Calculated properties

Ir₂AuTe₄ (Fd-3m, no. 227) by HSEsol => electronic density of states near the Fermi level (within about 0.4 eV) 0.317 states/eV per atom
PdNiSb (F-43m) by TPSS => electronic density of states near the Fermi level (within about 0.4 eV) 0.657 states/eV per atom